Computed values

Boron incorporated on the germanium sublattice (next to 6 Te) in SnGe2SeTe2 (No. 156) (12.5% B) was studied in DFT-PBE, where its net spin moment of the cell equals 0.974 μB and its largest spin moment on one atom equals 0.578 μB. Within DFT-PBE, a neutral gallium vacancy (site 2 of 2) in InGa2Al3N6 (No. 8) (36-atom cell) is found to have a net spin moment of the cell of 3.001 μB and a largest spin moment on one atom of 0.407 μB. Within DFT-PBE, a neutral zinc vacancy in ZnSnN2 (No. 160) (28-atom cell) (remark: doubtful) is found to have a net spin moment of the cell of 1.926 μB. Within HSEsol, indium incorporated on the silicon sublattice (6-fold site) in cubic Si3N4 (1 in 12) (remark: doubtful) is found to have a net spin moment of the cell of 0.247 μB and a largest spin moment on one atom of 0.047 μB.